{"compound": "Na₄H₃F", "space_group": "P4/mmm, No. 123", "system": "+1.5% shear deformation between [110] and [001]", "method": "SevenNet-l3i5 (machine-learned potential)", "lowest optical-branch frequency at the BZ center (negative for an imaginary mode) [cm^-1]": 92.70}